DFT-r2SCAN predicts that Mo3Al in Pm-3n, cubic (Cr3Si-type, uniaxial tension along [100], other stress components relaxed) has a lateral strain normal to both the tensile axis and [010] at 1% elongation of -0.2 %, a lateral strain normal to both the tensile axis and [010] at 2.5% elongation of -0.5 %, a lateral strain normal to both the tensile axis and [010] at 5% elongation of -1.0 %, a lateral strain normal to both the tensile axis and [010] at 7.5% elongation of -1.4 %, a lateral strain normal to both the tensile axis and [010] at 10% elongation of -1.8 % and a lateral strain normal to both the tensile axis and [010] at 12.5% elongation of -2.2 %. DFT-r2SCAN predicts that TiAl in P4/mmm (L10 structure, under a constant hydrostatic tension of 2 GPa, in tension along [001], other stresses relaxed, stress and strain counted from the hydrostatic state) (remark: past the first instability in r2SCAN) has a lateral strain ε_lat parallel to [100] at 35% axial extension of -5.1 %, a lateral strain ε_lat parallel to [100] at 37.5% axial extension of -5.2 %, a lateral strain ε_lat parallel to [100] at 40% axial extension of -5.3 % and a lateral strain ε_lat parallel to [100] at 42.5% axial extension of -5.4 %. DFT-r2SCAN predicts that RuSi in Pm-3m (under a constant hydrostatic pressure of 8 GPa, in tension along [111], other stresses relaxed, stress and strain counted from the hydrostatic state) (remark: past the first instability in r2SCAN) has a lateral strain normal to both the tensile axis and [1-10] at 25% elongation of -6.3 %, a lateral strain normal to both the tensile axis and [1-10] at 27.5% elongation of -6.9 %, a lateral strain normal to both the tensile axis and [1-10] at 30% elongation of -7.4 % and a lateral strain normal to both the tensile axis and [1-10] at 32.5% elongation of -7.9 %. DFT-r2SCAN predicts that CuBe in Pm-3m (in tension along [110], other stresses relaxed) (remark: past the first instability in r2SCAN) has a lateral strain ε_lat parallel to [001] at 22.5% axial extension of -7.6 % and a lateral strain ε_lat parallel to [001] at 25% axial extension of -8.2 %. DFT-r2SCAN gives CaO in Fm-3m, cubic (under uniaxial tension along [111], all other stress components relaxed) a lateral strain ε_lat parallel to [1-10] at 15% axial extension of -1.8 % and a lateral strain ε_lat parallel to [1-10] at 17.5% axial extension of -1.9 %. DFT-r2SCAN predicts that an ordered alloy with Mo substituting for 1 of 16 Ru atoms in Ru in P63/mmc, hexagonal (cell formula Ru15Mo, SG P-6m2, charge 0, tensile axis [0001], other σij = 0) has a lateral strain normal to both the tensile axis and [2-1-10] at 1% elongation of -0.2 %, a lateral strain normal to both the tensile axis and [2-1-10] at 2.5% elongation of -0.5 %, a lateral strain normal to both the tensile axis and [2-1-10] at 5% elongation of -1.0 %, a lateral strain normal to both the tensile axis and [2-1-10] at 7.5% elongation of -1.4 %, a lateral strain normal to both the tensile axis and [2-1-10] at 8.8% elongation of -1.5 % and a lateral strain normal to both the tensile axis and [2-1-10] at 10% elongation of -1.7 %. DFT-r2SCAN predicts that Cu3Sn in Pmmn (D0a structure, axes b < c < a, in tension along [001], other stresses relaxed) has a lateral strain ε_lat parallel to [100] at 1% axial extension of -0.3 %, a lateral strain ε_lat parallel to [100] at 2.5% axial extension of -0.7 %, a lateral strain ε_lat parallel to [100] at 5% axial extension of -1.3 %, a lateral strain ε_lat parallel to [100] at 7.5% axial extension of -1.8 %, a lateral strain ε_lat parallel to [100] at 10% axial extension of -2.4 % and a lateral strain ε_lat parallel to [100] at 12.5% axial extension of -3.0 %. DFT-r2SCAN gives BaZrO3 in Pm-3m, cubic (cubic perovskite, ideal tensile test along [100], cell free to relax under zero stress in the other components) (remark: past the first instability in r2SCAN) a lateral strain ε_lat parallel to [010] at 20% axial extension of -3.0 %, a lateral strain ε_lat parallel to [010] at 22.5% axial extension of -3.2 %, a lateral strain ε_lat parallel to [010] at 25% axial extension of -3.4 % and a lateral strain ε_lat parallel to [010] at 27.5% axial extension of -3.7 %. DFT-r2SCAN predicts that Rh in Fm-3m, cubic (under uniaxial tension along [221], all other stress components relaxed) (remark: past the first instability in r2SCAN) has a lateral strain normal to both the tensile axis and [1-10] at 8.8% elongation of -3.1 %, a lateral strain normal to both the tensile axis and [1-10] at 10% elongation of -3.7 %, a lateral strain normal to both the tensile axis and [1-10] at 11.2% elongation of -4.4 % and a lateral strain normal to both the tensile axis and [1-10] at 12.5% elongation of -5.3 %. DFT-r2SCAN predicts that InAs in F-43m, cubic (relaxed [100] tensile loading at a fixed hydrostatic pressure of 4 GPa, with the pressurized crystal as the stress and strain reference) has a lateral strain normal to both the tensile axis and [010] at 15% elongation of -4.9 %, a lateral strain normal to both the tensile axis and [010] at 17.5% elongation of -5.5 % and a lateral strain normal to both the tensile axis and [010] at 20% elongation of -6.1 %. DFT-r2SCAN predicts that an ordered alloy with Si on 1 of 8 In sites in InP in F-43m (neutral In7SiP8 cell of symmetry F-43m, in tension along [111], other stresses relaxed) has a lateral strain normal to both the tensile axis and [1-10] at 1% elongation of -0.3 %, a lateral strain normal to both the tensile axis and [1-10] at 2.5% elongation of -0.8 %, a lateral strain normal to both the tensile axis and [1-10] at 5% elongation of -1.4 %, a lateral strain normal to both the tensile axis and [1-10] at 7.5% elongation of -1.9 %, a lateral strain normal to both the tensile axis and [1-10] at 10% elongation of -2.4 % and a lateral strain normal to both the tensile axis and [1-10] at 12.5% elongation of -2.6 %. DFT-r2SCAN predicts that an ordered alloy with Cr on 1 of 16 Mo sites in Mo in Im-3m (neutral Mo15Cr cell of symmetry Pm-3m, in tension along [100], other stresses relaxed) (remark: run without spin, though a magnetic state lies lower at the highest stress) has a lateral strain normal to both the tensile axis and [010] at 12.5% elongation of -3.3 %, a lateral strain normal to both the tensile axis and [010] at 13.8% elongation of -3.8 % and a lateral strain normal to both the tensile axis and [010] at 15% elongation of -4.3 %. DFT-PBEsol gives Co in Fm-3m (in tension along [111], other stresses relaxed) (remark: past the first instability in PBEsol) a lateral strain ε_lat parallel to [1-10] at 12.5% axial extension of -1.9 %, a lateral strain ε_lat parallel to [1-10] at 15% axial extension of -2.1 %, a lateral strain ε_lat parallel to [1-10] at 17.5% axial extension of -2.4 %, a lateral strain ε_lat parallel to [1-10] at 20% axial extension of -2.6 %, a lateral strain ε_lat parallel to [1-10] at 22.5% axial extension of -2.8 % and a lateral strain ε_lat parallel to [1-10] at 25% axial extension of -2.9 %. DFT-r2SCAN predicts that BaTiO3 in P4mm, tetragonal (tetragonal perovskite cell, [111] tension, otherwise stress-free) (remark: in r2SCAN the structure is unstable, or nearly so, even before it's strained) has a lateral strain normal to both the tensile axis and [1-10] at 8.1% elongation of -2.0 %. DFT-r2SCAN gives an ordered alloy with Cr substituting for 1 of 16 W atoms in W in Im-3m, cubic (W15Cr (Pm-3m), neutral cell, [100] uniaxial tension with lateral and shear stresses relaxed) (remark: run without spin, though a magnetic state lies lower at the highest stress) a lateral strain ε_lat parallel to [010] at 15% axial extension of -4.4 %, a lateral strain ε_lat parallel to [010] at 17.5% axial extension of -5.3 % and a lateral strain ε_lat parallel to [010] at 20% axial extension of -6.4 %. DFT-r2SCAN predicts that SnO2 in P42/mnm, tetragonal (rutile type, tensile loading in the [100] direction, transverse and shear stresses relaxed) has a lateral strain ε_lat parallel to [010] at 15% axial extension of -7.9 %, a lateral strain ε_lat parallel to [010] at 17.5% axial extension of -8.9 %, a lateral strain ε_lat parallel to [010] at 20% axial extension of -9.7 % and a lateral strain ε_lat parallel to [010] at 22.5% axial extension of -10.4 %. DFT-r2SCAN predicts that an ordered alloy with Te substituting for 1 of 16 Si atoms in Si in Fd-3m, cubic (cell formula Si15Te, SG R3m, charge 0, tensile axis [111], other σij = 0) (remark: the cell distorts with no load, and only one orientation of that was followed; a metastable form, as the cell has a lower one with no load) has a lateral strain normal to both the tensile axis and [1-10] at 15% elongation of -1.9 %, a lateral strain normal to both the tensile axis and [1-10] at 16.2% elongation of -1.9 %, a lateral strain normal to both the tensile axis and [1-10] at 16.9% elongation of -1.9 %, a lateral strain normal to both the tensile axis and [1-10] at 17.2% elongation of -1.9 % and a lateral strain normal to both the tensile axis and [1-10] at 17.5% elongation of -1.8 %. DFT-r2SCAN predicts that TaAl3 in I4/mmm (D022 structure, under a constant hydrostatic tension of 2 GPa, in tension along [001], other stresses relaxed, stress and strain counted from the hydrostatic state) has a lateral strain normal to both the tensile axis and [100] at 1% elongation of -0.1 %, a lateral strain normal to both the tensile axis and [100] at 2.5% elongation of -0.3 %, a lateral strain normal to both the tensile axis and [100] at 5% elongation of -0.6 %, a lateral strain normal to both the tensile axis and [100] at 7.5% elongation of -0.8 %, a lateral strain normal to both the tensile axis and [100] at 10% elongation of -1.0 % and a lateral strain normal to both the tensile axis and [100] at 12.5% elongation of -1.1 %. DFT-r2SCAN gives AlAs in F-43m (in compression along [100], other stresses relaxed) a lateral strain ε_lat normal to the plane containing the load axis and [010] at 12% longitudinal compressive strain of 4.5 %, a lateral strain ε_lat normal to the plane containing the load axis and [010] at 14% longitudinal compressive strain of 5.3 %, a lateral strain ε_lat normal to the plane containing the load axis and [010] at 16% longitudinal compressive strain of 6.1 %, a lateral strain ε_lat normal to the plane containing the load axis and [010] at 18% longitudinal compressive strain of 6.9 %, a lateral strain ε_lat normal to the plane containing the load axis and [010] at 20% longitudinal compressive strain of 7.8 % and a lateral strain ε_lat normal to the plane containing the load axis and [010] at 22% longitudinal compressive strain of 8.6 %. DFT-r2SCAN gives an ordered alloy with Ta on 1 of 8 Ti sites in TiN in Fm-3m (neutral Ti7TaN8 cell of symmetry Fm-3m, in tension along [100], other stresses relaxed) a lateral strain ε_lat parallel to [010] at 15% axial extension of -2.2 % and a lateral strain ε_lat parallel to [010] at 17.5% axial extension of -2.5 %. DFT-r2SCAN gives NiAl3 in Pnma, orthorhombic (cementite structure with lattice parameters c < a < b, uniaxial tensile stress in the [001] direction, transverse stresses relaxed) a lateral strain ε_lat parallel to [100] at 13.8% axial extension of -3.5 %, a lateral strain ε_lat parallel to [100] at 15% axial extension of -3.9 %, a lateral strain ε_lat parallel to [100] at 16.2% axial extension of -4.4 % and a lateral strain ε_lat parallel to [100] at 17.5% axial extension of -4.8 %.